compound; symmetry; case; method; remark; result; measured
AlCrPt₂; P4/mmm; -; DFT-r2SCAN; -; volume per atom 14.6 A^3/atom; -
TiPt2CoGe2; P-6m2; -; MACE-MPA-0 (machine-learned potential); -; "elastic stiffness constant C11 142.2 GPa; elastic stiffness constant C12 275.1 GPa; elastic stiffness constant C13 115.8 GPa; elastic stiffness constant C33 349.1 GPa; elastic stiffness constant C44 11.74 GPa"; -
Hf2Zr2SSe7; P3m1; +3% biaxial strain in the (0001) plane; r²SCAN+rVV10; -; out-of-plane strain ε⊥ for the (0001) orientation -1.529 %; -
Au₄Rh; Immm; -; DFT-PBEsol; -; bulk modulus B 193 GPa; -
Cl₂CrO₂Tl; Pmm2; ferromagnetic (001) sheets with alternating magnetization; rVV10; doubtful: the gap is so narrow that the bands may be crossed or inverted; theoretical electronic band gap 0.11 eV; -
BaFeSeO6; P312; -; rSCAN; -; total magnetic moment per atom 0.22 μB/atom; -
r-BN; R3m; at 1.5 GPa; BEEF-vdW; -; orientationally averaged effective hole mass (harmonic average) 0.975 mₑ; -
BaFeLaMg₂; P4/mmm; -; DFT-r2SCAN; -; "a-axis lattice constant 5.393 Å; c 4.882 Å; density 4.453 g/cm^3; average nearest-neighbor distance 2.782 Å; minimum first-shell distance around Fe 2.441 Å; maximum first-shell bond length around iron 2.696 Å"; -
Au₃PdSn₆; P3m1; -; PBEsol+DMFT; -; "long-time d-shell moment in the paramagnet (maximum over sites) 0.015 μB; largest instantaneous d-shell magnetic moment 0.702 μB; quasiparticle mass renormalisation 1.002"; -
AsBaO₆V; P312; -; DFT (LDA); doubtful: it includes the strain energy of another functional's geometry; ΔHf -2.49 eV per atom; -
Al₂Co₃PtRh₂; Pmmm; -; r²SCAN+rVV10; -; total magnetic moment per atom 0.83 μB/atom; -
AlAs₂In₂Sb; P3̄m1; -; DFT-r2SCAN; -; volume per atom 23.0 A^3/atom; -
AlAsMgSe; R3m; -; DFT-PBEsol; -; average electron effective mass 0.12 mₑ; -
Au₂BiInPd; P3m1; -; OFR2; -; average DOS within approximately ±0.2 eV of the Fermi level 0.437 states/eV per atom; -
Cr5Ir; P4/mmm; at 4 GPa; DFT-PBEsol; -; "a-axis lattice constant 2.803 Å; c 8.792 Å; density 10.87 g/cm^3; average nearest-neighbor distance 2.427 Å; minimum first-shell distance around Cr 2.386 Å; maximum first-shell bond length around chromium 2.803 Å"; -
Ag₄Mg₂Sr; I4/mmm; uniaxial [110] strain of +2%; DFT-PBEsol; doubtful; average DOS within approximately ±0.2 eV of the Fermi level 0.339 states/eV per atom; -
InLaNa₂Se₄; P2/m; -; PET-MAD-S 1.6 (machine-learned potential); without LO-TO splitting; maximum zone-center phonon frequency (no LO-TO splitting) 198 cm-1; -
CoCuIrTi; Pmmm; -; mBEEF; -; total magnetic moment per atom 0.25 μB/atom; -
PtRhV₂; P4/mmm; -; DFT-r2SCAN; -; "a-axis lattice constant 2.697 Å; c 7.534 Å; density 12.11 g/cm^3; average nearest-neighbor distance 2.653 Å"; -
Co₉Cu₅; Amm2; -; MEAM (force field); without LO-TO splitting; maximum zone-center phonon frequency (no LO-TO splitting) 263 cm-1; -
GeRu₃; Fm3̄m; -; LDA+SOC; -; "average DOS within approximately ±0.2 eV of the Fermi level 1.648 states/eV per atom; maximum local spin moment 0.536 μB; largest orbital moment magnitude on any atom 0.029 μB"; -
Mg₂PdY₃; P4/mmm; -; DFT-r2SCAN; -; average DOS within approximately ±0.2 eV of the Fermi level 0.828 states/eV per atom; -
Co₂Cu₂Ti; R3̄m; -; SevenNet-0 (machine-learned potential); -; "elastic stiffness constant C44 31.35 GPa; VRH Poisson's ratio 0.421; speed of sound (longitudinal, polycrystalline) 3.990 km s⁻¹; aggregate shear-wave velocity VS 1.476 km s⁻¹; Debye temperature from elastic constants 215.3 K"; -
Ir₂La₂LiMgSi₄; C222; -; PET-OMat-S (machine-learned potential); -; bulk modulus B 109 GPa; -
CaCu2VS4; I-42m; at 3 GPa; DFT-r2SCAN; -; "average DOS within approximately ±0.2 eV of the Fermi level 0.369 states/eV per atom; electron spin polarization in an energy window around EF 100 %; maximum local spin moment 1.220 μB"; -
Ca2SnSe4; Cmmm; -; DFT (LDA); -; "onset energy of strong light absorption (abs. coeff. 10/μm) 1.916 eV; reflectivity at 589 nm 24.76 %; refractive index at 589 nm 2.881; absorption index k at 589 nm 0.505; refractive index at 193 nm 1.471; absorption index k at 193 nm 2.299"; -
Ag₃Nb₅; Cmm2; in the unit cell of W₅Ag₃; DFT-r2SCAN; -; average DOS within approximately ±0.2 eV of the Fermi level 0.740 states/eV per atom; -
TiTaFeRh; F-43m; -; DFT-PBEsol; -; volume per atom 14.3 A^3/atom; -
AsTeU; P4/nmm; -; DFT-PBEsol; -; theoretical electronic band gap 0.00 eV; AsTeU (UGeTe type, I4/mmm): band gap 0 eV (metallic, no gap)
CoKO₂; P6₃/mmc; -; DFT-r2SCAN; -; theoretical electronic band gap 1.72 eV; -
Cu₂S₃Se₃V₂; Pm; uniaxial [001] strain of +1.5%; r²SCAN+D3(BJ); -; "a-axis lattice constant 6.523 Å; cell parameter along the b axis 3.276 Å; c 9.011 Å; density 5.231 g/cm^3; average nearest-neighbor distance 2.360 Å; maximum first-shell bond length around sulfur 2.411 Å"; -
La2AgSi; Fm-3m; -; optB86b-vdW; -; ΔHf -0.46 eV per atom; -